Simulation summary

crystal; symmetry; system; functional; remark; result
Fe2PtNi; Cmmm; -; LDA; doubtful: it includes the strain energy of another functional's geometry; formation energy -0.03 eV atom⁻¹
NaCrN2; I-42d, tetragonal; (001) biaxial strain, ε = +0.8%; GGA-PBE; -; "density of states N(E) averaged over approximately EF ± 0.2 eV 0.378 states/eV per atom; spin polarisation of the electronic states near the Fermi level 56.04 %; largest atomic spin magnetic moment 1.061 μ_B; E_strain 0.388 meV/atom; mean in-plane normal stress in the tension-positive convention 0.706 GPa"
GeSb2Se4; R3m; -; r2SCAN+rVV10; -; average volume per atom 25.9 Å^3/atom
GaAlB2N4; P1, triclinic; ordered P1 structure with 58% unlike-atom pairs; PET-MAD-S 1.6 (machine-learned potential); -; formation energy -0.97 eV atom⁻¹